Computed values

Au6InO8Cl (Fm-3m) | DFT-r2SCAN | g(E_F) 0.43 per eV per atom
BaAg3Si (P4/nmm) | DFT-r2SCAN | g(E_F) 0.43 per eV per atom
ordered Sr0.5Ca0.5AuAl (P-3m1) | DFT-r2SCAN | g(E_F) 0.54 per eV per atom
Tl3YSn2Se6 (C2/m) | r2SCAN+rVV10 | g(E_F) 0.50 per eV per atom
Sr2PdPt3Bi4 (P-4m2) | r2SCAN+rVV10 | g(E_F) 0.49 per eV per atom
MgAg4Sn (C2/m) | DFT-r2SCAN | g(E_F) 0.25 per eV per atom
Ca4MgAu (C2/c) | DFT-r2SCAN | g(E_F) 0.81 per eV per atom
Na3YPa2Te6 (C2/m) | r2SCAN+rVV10 | g(E_F) 0.54 per eV per atom
MgRh5In4 (P4/mmm) | DFT-r2SCAN | g(E_F) 0.24 per eV per atom
RbCuScS3 (Cmcm) | DFT-r2SCAN | g(E_F) 0.50 per eV per atom
NiRuIr2 (Pmmm) | DFT-r2SCAN | g(E_F) 0.99 per eV per atom
Ni2PdPt8 (C2/m) | DFT-r2SCAN | g(E_F) 0.96 per eV per atom
Mg2RuIn (Immm) | DFT-r2SCAN | g(E_F) 0.25 per eV per atom
CuMn5S8 (F-43m) | DFT-r2SCAN | g(E_F) 0.42 per eV per atom
WCr2Pt8 (Immm) | DFT-r2SCAN | g(E_F) 0.54 per eV per atom
(O2)RhF6 (P-1) | r2SCAN+rVV10 | g(E_F) 0.28 per eV per atom